Calculated properties

Compound & Space group & Method & Result \\
\hline
Ti4InSn & P-6m2 & SevenNet-0 (machine-learned potential) & C44 13.69 GPa; ν$_{VRH}$ 0.415; longitudinal acoustic velocity (polycrystalline average) 4.765 km/s; transverse sound velocity v$_t$ of the polycrystalline aggregate 1.813 km/s; Θ$_D$ (elastic) 231.2 K \\
CuAuInSn$_2$ & P3m1 & PET-OMat-S (machine-learned potential) & C44 10.51 GPa; ν$_{VRH}$ 0.434; longitudinal acoustic velocity (polycrystalline average) 2.497 km/s; transverse sound velocity v$_t$ of the polycrystalline aggregate 0.852 km/s; Θ$_D$ (elastic) 100.6 K \\
Nb3TiC2Sn2 & P3m1 & PET-OMAD-S (machine-learned potential) & C44 95.92 GPa; ν$_{VRH}$ 0.278; longitudinal acoustic velocity (polycrystalline average) 5.631 km/s; transverse sound velocity v$_t$ of the polycrystalline aggregate 3.122 km/s; Θ$_D$ (elastic) 417.4 K \\
RhCo$_3$Al$_4$ & P4/mmm & MACE-MPA-0 (machine-learned potential) & C44 129.4 GPa; ν$_{VRH}$ 0.258; longitudinal acoustic velocity (polycrystalline average) 7.151 km/s; transverse sound velocity v$_t$ of the polycrystalline aggregate 4.084 km/s; Θ$_D$ (elastic) 588.7 K \\
MoPd$_3$ & P6$_3$/mmc & EAM (force field) & C44 25.43 GPa; ν$_{VRH}$ 0.394; longitudinal acoustic velocity (polycrystalline average) 4.240 km/s; transverse sound velocity v$_t$ of the polycrystalline aggregate 1.775 km/s; Θ$_D$ (elastic) 239.1 K \\
La$_2$CdZnAs$_2$O$_2$ & P$\bar{4}$m2 & MACE-MPA-0 (machine-learned potential) & C44 27.95 GPa; ν$_{VRH}$ 0.312; longitudinal acoustic velocity (polycrystalline average) 4.172 km/s; transverse sound velocity v$_t$ of the polycrystalline aggregate 2.179 km/s; Θ$_D$ (elastic) 268.7 K \\
CoCuAgAl$_3$ & I4/mmm & PET-OMat-S (machine-learned potential) & C44 66.39 GPa; ν$_{VRH}$ 0.329; longitudinal acoustic velocity (polycrystalline average) 5.451 km/s; transverse sound velocity v$_t$ of the polycrystalline aggregate 2.755 km/s; Θ$_D$ (elastic) 384.0 K \\
InGaB$_2$N$_4$ & I$\bar{4}$2m & MACE-MPA-0 (machine-learned potential) & C44 122.3 GPa; ν$_{VRH}$ 0.287; empirically predicted hardness H$_V$ 16.40 GPa; longitudinal acoustic velocity (polycrystalline average) 7.897 km/s; transverse sound velocity v$_t$ of the polycrystalline aggregate 4.316 km/s; Θ$_D$ (elastic) 680.5 K \\